Computed values

Crystal; Symmetry; Case; Method; E_strained − E_unstrained [meV per atom]; Mean in-plane stress (negative in compression) [GPa]
Pd1 Pt1 Zn2; Pmmm; -1% (001) biaxial strain; PET-OMAD-S (machine-learned potential); 2.349; -2.729
ordered Ge₂.₅Si₀.₅N₄; F4̄3m; -2% (001) biaxial strain; PET-OMat-S (machine-learned potential); 10.81; -9.051